r²SCAN ΔSCF on r²SCAN+rVV10 geometries run on bare Si0.5Ge0.5(100), with buckled dimers (p(2×2)), Cl atom (in Cl2HSi; bonded to Si; one of 2 alike) of reacted SiHCl3 (split into Cl2HSi (on Ge) and Cl (on Si)), coverage 0.82 per nm² (remark: not checked against measurements; one random arrangement of the alloy; other products may be lower) finished: ΔBE(Cl 2p3/2) vs. Cl bonded to Si in SiHCl3(g) = -1.88 eV, initial-state contribution to the Cl 2p3/2 core-level shift relative to Cl bonded to Si in gas-phase SiHCl3 = 0.04 eV, core-hole screening part of the Cl 2p3/2 CLS relative to Cl bonded to Si in an isolated SiHCl3 molecule = -1.92 eV
PBEsol ΔSCF on r²SCAN+rVV10 geometries run on bare amorphous InGaZnO4 substrate, Cl atom (in ClH2Si; bonded to Si, and to Zn of the surface) of reacted SiH2Cl2 (split into ClH2Si (on O and Zn) and Cl (on Ga)), coverage 0.86 per nm² (remark: not checked against measurements; one small patch, and a learned potential made the glass; other products may be lower) finished: ΔBE(Cl 2p3/2) vs. Cl bonded to Si in SiH2Cl2(g) = -0.44 eV